Calculated properties

- reaction 2 Ru(EtCp)2(g) + 3 SiH2I2(g) → Ru2Si3(s) + 4 cyclo[C(CHCH3)CHCHCHCH](g) + 5 H2(g) + 3 I2(g): rev-vdW-DF2 (remark: this method missed its lab check, putting depositions too far uphill) ΔE_rxn (electronic) 5.32 eV, free energy change of the reaction at 200 °C, 1 bar of each gas -0.01 eV, free energy change of the reaction at 300 °C, 1 bar of each gas -0.96 eV, free energy change of the reaction at 400 °C, 1 bar of each gas -1.92 eV
- near-interface Si dangling bond (back bonds: 2 Si, 1 O) in a HfO2/SiO2/Si(001) stack, 0.6 Å into the Si from interface 1, the upper (001) face of Si against SiO2, total charge 0, reaction: Si• + NH3 → Si-NH2 + H: LC-ωPBE (remark: one path at one site in one model; the bonds that change differ from those named; the released atom ends up bonded, not free; may include a change elsewhere in the stack; not checked against measurements) transition-state energy relative to the isolated neutral dangling bond and gas-phase NH3 0.81 eV
- Cu2O(100) with 5.6 bridging OH per nm² (a model of copper's native oxide), reaction O-H* + Ru(chd)(CO)3 → O-Ru(CO)3(chd·H)* (Ru(chd)(CO)3 = tricarbonyl(1,3-cyclohexadiene)ruthenium), 1.43 nm² cell: HSE06-D3(BJ)//r²SCAN+rVV10 (remark: r2SCAN+rVV10 missed its lab check on barriers; a lower path may exist) energy barrier with respect to the adsorbed state 1.82 eV, energy of the transition state with respect to the separated reactants 0.95 eV
- loss of one H atom from adsorbed SiH2Cl to the surface, forming SiHCl* and H*, on Si-terminated Mo5Si3(110): RPBE//rev-vdW-DF2 Ea from the adsorbed reactant 0.77 eV
- isolated system of one neutral hafnium atom and one neutral osmium atom, lowest electronic state found, head-on collision, vs. center-of-mass energy: scalar-relativistic r²SCAN (remark: not checked against measurements; lacks spin-orbit coupling, which matters here) minimum approach distance at an energy of 1 eV 1.674 Å, minimum approach distance at an energy of 3 eV 1.636 Å, minimum approach distance at an energy of 10 eV 1.540 Å, minimum approach distance at an energy of 30 eV 1.393 Å, minimum approach distance at an energy of 100 eV 1.184 Å
- hafnium (P63/mmc, No. 194), He interstitial at the (0001) I2 stacking fault: DFT (r2SCAN) (remark: not checked against measurements) E_seg at the most favorable fault site, negative for attraction to the fault -0.376 eV
- an extra Be atom in amorphous WN, relaxed from the largest voids, mean over sites: PBEsol on r²SCAN geometries (remark: the same calculation in r2SCAN missed its lab check; a learned potential made the glass; the glass settled further at some sites; single hops understate the barrier to diffusion) lowest single-hop migration barrier 0.82 eV, transition-state solution energy for the easiest hop, relative to bulk beryllium -0.10 eV
- w-ZnO:Ca with Ca at 25% of cation sites, (0001) thin film under 0% biaxial strain, one quasirandom Zn36Ca12O48 supercell: DFT (PBEsol) (remark: not checked against measurements) longitudinal bulk acoustic wave velocity along the c axis, open circuit 5.81 km/s